First-principles data

We ran PW6B95-D3(BJ)//ωB97X-D3(BJ) (ωB97X-V for some structures) on gas-phase silyl group transfer between MoF5 and SiHCl3 producing Mo(SiCl3)F4 and HF (remark: not checked against measurements) and found that its 298 K activation enthalpy for the doublet channel measured from the separated-reactant asymptote is 141.3 kJ/mol.
We ran r2SCAN on HSE06 geometries on a carbon atom occupying a boron lattice site next to a carbon atom occupying a nitrogen lattice site in c-BN (charge +1, spin 1/2, about Cs symmetry, nucleus: N with 1 C at 1.52 Å and 3 B at 1.58 to 1.60 Å, 2.43 Å from the atom with the most spin) and found that its ¹⁴N nuclear quadrupole coupling constant is 2.81 MHz and its spin density integrated over the atom's Voronoi cell is 0.027 electrons.
When the band of the rock of CH3 bonded to N (mixed with the antisymmetric N-C stretch of CH3 bonded to N; the 2nd highest in wavenumber of 4 such; 10 modes per cell) at the reacting site after the step Hf(NMe2)4 → Hf(NMe2)3* + NMe2* on bare ruthenium (0001) substrate (1.0 nm² cell) is calculated with PBEsol (remark: not checked against measurements; the product may have lower forms), the integrated IR absorption intensity per cell, polarised along the surface normal is 3.2 km/mol.
When ruthenium as a solute on the (111) face of Ir (space group Fm-3m, No. 225) (unreconstructed, with the B step (close-packed, with a triangular microfacet), on the vicinal (332) surface with terraces 12.5 Å wide, one Ru per 8.1 Å of step, with Ru in place of a top-layer Ir atom in the terrace's middle) is calculated with PBEsol (remark: converged only to about 0.04 eV), the work function minus that of the bare surface is 0.15 eV.